Simulation summary

- SnMg2S3 (Immm, orthorhombic), (010)-oriented surface, 8.2 Å thick film: DFT-HSE06 calculated E_gap 1.62 eV